First-principles data

We ran transition-state theory on rev-vdW-DF2//r²SCAN+rVV10 (no better than guessing on published processes) on the initial uptake of (1-ethyl-1,4-cyclohexadiene)(ethylbenzene)ruthenium after the inhibitor acetic acid (100 Pa; a full layer wherever it stays) on clean (0001) surface of ruthenium in comparison with amorphous SiO2 bearing 4.1 OH per square nanometer (precursor pressure of 10 Pa) (remark: this method missed its lab check on sticking probabilities; first steps on ideal surfaces, not a film's selectivity; one patch of a glass that a learned potential made; the reference surface relaxed to a lower form; the slab has a lower form; this approach missed its lab check on selectivity; uptake on Ru(0001) is rough; uptake on SiO2 is rough) and found that its log10 of the uptake selectivity for Ru(0001) over SiO2 (ratio of rates) at 150 °C is -13.8. When Ti5Ge3 [P63/mcm] (r2SCAN structure) is calculated with r²SCAN+SOC, the ballistic conductance per unit area across the (0001) plane is 0.376 ×10¹⁵ S/m², the ballistic conductance per unit area across the (10-10) plane is 0.263 ×10¹⁵ S/m², the ballistic conductance per unit area across the (11-20) plane is 0.264 ×10¹⁵ S/m² and the ballistic conductance per unit area across the (10-11) plane is 0.355 ×10¹⁵ S/m². We ran HSE06 ΔSCF on r²SCAN geometries on a Zn atom (neighbours O at 1.88, 1.91 and 2.00 Å; nearest metal Zn at 3.10 Å; 2.26 Å from the defect) at an O vacancy (charge +2; the missing O was bonded to 1 Ga and 2 Zn; nearest metals Zn at 2.3 Å, Ga at 2.3 Å, Ga at 3.0 Å, Zn at 3.2 Å and Ga at 3.8 Å) in a-InGaZnO4 at a low density of 5.53 g/cm³ (remark: not checked against measurements; a learned potential made the glass; includes a lasting rearrangement of the glass; without the cell's charged background, about 0.2 eV higher per unit of positive charge) and found that its XPS chemical shift ΔEb of the Zn 2p level relative to its mean in the defect-free film is 1.08 eV. We ran r²SCAN+rVV10 on an inhibitor layer of butylamine (bound by BuNH2 → C4H10N* + ½ H2) on Cu(111) (clean surface) (slab cell with a surface area of 1.48 nm²) (remark: this method missed its lab check on layers' densities and losses) and found that its ΔE_rxn per added molecule, 0 → 0.7 nm⁻² is -0.40 eV, its ΔE_rxn per added molecule, 0.7 → 1.3 nm⁻² is -0.44 eV, its ΔE_rxn per added molecule, 1.3 → 2 nm⁻² is -0.54 eV, its ΔE_rxn per added molecule, 2 → 2.7 nm⁻² is -0.46 eV, its ΔE_rxn per added molecule, 2.7 → 3.4 nm⁻² is -0.39 eV and its ΔE_rxn per added molecule, 3.4 → 4 nm⁻² is -0.48 eV. We ran hybrid DFT (HSE06) on the (v_Ga–F_N) defect complex in wurtzite gallium(III) nitride [P6_3mc] (charge +1, spin 1, about Cs symmetry, nucleus: N with 3 Ga at 1.92 to 1.93 Å, with the most spin, mean of 2 alike) (remark: the ground state is unsure) and found that its smallest-magnitude principal value of the ¹⁴N hyperfine tensor is -0.69 MHz, its intermediate-magnitude principal value of the ¹⁴N hyperfine tensor is -0.84 MHz, its largest-magnitude principal value of the ¹⁴N hyperfine tensor is 55.9 MHz and its part of the ¹⁴N hyperfine constant a_iso due to core-electron spin polarization is -19.3 MHz. When IrH(PF3)2(ads) on Ir(111) is calculated with rev-vdW-DF2 (remark: this method missed its lab check; some starts fell apart, so it may be short-lived), the energy of formation from Ir(s), HF(g), PH3(g) and H2(g) is -5.42 eV. When Al substituting for Ga at the (110) antiphase boundary in gallium(III) arsenide [F-43m] (translated along the interface relative to the ideal geometry, total charge 0) is calculated with HSE06 on r²SCAN geometries (VASP) (remark: not checked against measurements), the segregation energy at the site closest to the fault plane (negative = bound) is 0.247 eV and the segregation energy at the lowest-energy site near the fault (negative = bound) is 0.003 eV. When a Zn atom (bonded to 4 O; 3.22 Å from the defect) at an O vacancy holding two H (charge +2; as one H on metal and a hydroxyl; the missing O was bonded to 2 In and 2 Zn; nearest metals Zn at 1.9 Å, In at 2.2 Å, In at 2.2 Å, Zn at 2.6 Å and Zn at 3.5 Å) in In-Ga-Zn oxide (amorphous, 2:1:1 metal atomic ratio) is calculated with LAK on r²SCAN geometries (remark: such values missed their lab check; a learned potential made the glass), the ⁶⁷Zn quadrupole coupling constant (C_Q) is 14.4 MHz. When the dissociation of adsorbed RhF5 into adsorbed RhF4 and F on Rh(111) is calculated with RPBE//rev-vdW-DF2 (remark: this method puts whole depositions too far uphill), the reaction energy relative to isolated adsorbed species, without coadsorbate interactions is -0.53 eV. When a single Ni adatom on Ti(0001) is calculated with r²SCAN+rVV10 (remark: this method missed its lab check on barriers), the adatom migration barrier for hopping in the most favourable direction is 0.118 eV. We ran harmonic transition-state theory on RPBE//rev-vdW-DF2 on the reaction CHC(O)CHCO* → OCCHCO* + CH* on Co(0001) and found that its log10 k_fwd (s⁻¹) at 200 °C is 10.6, its log10 k_fwd (s⁻¹) at 300 °C is 11.0, its log10 k_fwd (s⁻¹) at 400 °C is 11.4 and its log10 of the reverse rate constant in s⁻¹ at 300 °C, per site at unit coverages is 6.7. When PH3 precursor or reactant on an unpassivated monoclinic HfO2(001) surface (molecular adsorption, coverage 0.95 nm⁻²) is calculated with rev-vdW-DF2//r²SCAN+rVV10 (remark: not checked against measurements; the surface is metastable, as it has a lower form), the Ead (negative values indicate attraction to the surface) is -0.82 eV. When wurtzite AlN co-doped with Be (12.5% of cation sites) and Zr (12.5% of cation sites) (fully relaxed, single Al36Be6Zr6N48 SQS, single domain) is calculated with DFT (PBEsol) (remark: the same calculation in r2SCAN+rVV10 missed its lab check; linear only in small strains), the piezo coefficient d31 is -5.6 pm/V and the piezo coefficient d15 is -2.6 pm/V. We ran harmonic transition-state theory on r²SCAN+rVV10//rev-vdW-DF2 on the dissociation of adsorbed Ru(C2H5) into adsorbed Ru(C2H4) and H on Ru(10-15) (remark: the same calculation in rev-vdW-DF2 missed its lab check on barriers; the barrier may be too low, as DFT didn't follow the whole path) and found that its log10 k_fwd (s⁻¹) at 200 °C is 11.1, its log10 k_fwd (s⁻¹) at 300 °C is 11.5, its log10 k_fwd (s⁻¹) at 400 °C is 11.9 and its log10 of the reverse rate constant in s⁻¹ at 300 °C, per site at unit coverages is 6.7. When 3C-SiC:Sb (F-43m, [Sb] = 1.5×10²¹ cm⁻³, 3.12% of C sites) (non-SOC calculation, ordered array of neutral impurities, host at its undoped r2SCAN lattice constants) is calculated with TASK on r²SCAN geometries (remark: the same calculation in HSE06 missed its lab check), the electron optical effective mass is 0.343 m_0 and the unscreened plasma frequency is 2.46 eV. We ran transition-state theory on PBEsol on a W monomer on Al(111) (remark: the same calculation in r2SCAN+rVV10 missed its lab check on barriers; functionals disagree on its spin; the prefactor is assumed, and may be tenfold off; only a scale, as the barrier is under 3 kT) and found that its Γex per path for adatom exchange with a surface atom at 250 °C is 8.7e+11 s⁻¹ and its Γex per path for adatom exchange with a surface atom at 400 °C is 2e+12 s⁻¹. When gaseous MoF(OH)⁻ (sextet, anion of: fluoro(hydroxo)molybdenum) is calculated with ωB97X-D3(BJ) (remark: a ground state's spin is unsure), the Hirshfeld charge q(Mo) is -0.03 e, the Hirshfeld charge q(F) is -0.50 e, the hydroxo ligand Hirshfeld charge q(OH) is -0.48 e, the Hirshfeld spin population on the Mo atom is 4.74, the Hirshfeld spin population on the F atom is 0.12 and the Hirshfeld ρs(OH ligand) is 0.15. When a C_i center in Al3Zr4 [P6/mmm] is calculated with RPBE (remark: not checked against measurements), the formation energy above that of the most favorable C site, at the Zr-rich extreme where the formation energy of a native defect falls to zero is 0.00 eV, the formation energy above that of the most favorable C site, at the Al-rich extreme where the formation energy of a native defect falls to zero is 0.00 eV and the defect formation energy relative to the lowest-energy C site, with chemical potentials halfway between their extremes is 0.00 eV. We ran transition-state theory on HSE06-D3(BJ)//r²SCAN+rVV10 on trimethoxy(propyl)silane adsorbed on hydroxylated monoclinic ZrO2(-111) facet bearing 4.5 bridging OH groups per square nanometer (slab cell with a surface area of 1.33 nm²) (remark: not checked against measurements; includes a rearrangement of the surface) and found that its Arrhenius activation energy for molecular desorption (250 °C) is 2.39 eV, its log10 of the molecular desorption rate constant in s⁻¹ at 150 °C is -4.9, its log10 of the molecular desorption rate constant in s⁻¹ at 250 °C is 0.5, its log10 of the molecular desorption rate constant in s⁻¹ at 350 °C is 4.2 and its log10 of the molecular desorption rate constant in s⁻¹ at 450 °C is 6.9. When molybdenum (110) surface, bare before adsorption, with 4.8 × 10¹⁴ H atoms/cm² adsorbed (A = 0.84 nm² per surface cell) is calculated with r²SCAN+rVV10, the average Bader charge, before surface modification, on surface Mo atoms that receive 1 added H is -0.07 e, the mean atoms-in-molecules (AIM) Bader charge after the modification for surface Mo having 1 added H in its coordination shell is 0.10 e, the mean d(Mo–Mo) of intact back bonds, pre-modification, surface Mo receiving 1 added H is 2.695 Å and the average length of the unbroken Mo–Mo back bonds after surface modification, for surface Mo atoms with 1 added H attached is 2.699 Å. We ran r²SCAN-D4//ωB97X-D3(BJ) on Cl⁺ fragment ion production via e⁻ + PtCl4 → PtCl3 + Cl⁺ + 2e⁻ in the gas phase (remark: not checked against measurements) and found that its thermochemical reaction threshold ΔE(0 K) is 15.27 eV. We ran r²SCAN+rVV10 on the reaction Si-O + HF → Si-F + H-O of one molecule with one Si-O bond in borophosphosilicate glass (BPSG) with 3 B and 2 P atoms per 14 Si atoms (Si28B6P4O75 cell) (transition state for attack on a representative 1.61 Å Si–O bond, attacked Si coordinated by 4 O, leaving O by 2 Si at 137° to that bond) (remark: the glass is a bond-switching model; the highest of 2 saddles) and found that its Bader effective charge of the Si being attacked is 3.27 e, its atoms-in-molecules (AIM) net charge of the leaving oxygen is -1.47 e, its atoms-in-molecules (AIM) net charge of the molecule's fluorine is -0.86 e and its partial charge (Bader) on the transferred H is 0.66 e. We ran r²SCAN+rVV10 on isolated Fe atom on a suspended pristine InSe monolayer (as adsorbed) and found that its atoms-in-molecules (AIM) charge on Fe is 0.60 e, its minimum Fe–Se distance is 2.35 Å and its minimum Fe–In distance is 2.58 Å. When the aqueous cleavage of the Si-N bond of SiH3-NHSiH3 (a cluster model of hydrogen-rich nitride or polysilazane) by water (3 further explicit waters, in pure water, associative path) is calculated with DLPNO-CCSD(T)/CBS//B3LYP-D4 plus ωB97M-V/SMD solvation (remark: this method missed its lab check; the change with temperature is unreliable; ωB97M-V's Si-N barriers are far below those from measured etch rates), the decadic logarithm of the Eyring–Polanyi rate per bond in s⁻¹ at 80 °C in neat water is -4.7 and the decadic logarithm of the Eyring–Polanyi rate per bond in s⁻¹ at 160 °C in neat water is -2.9.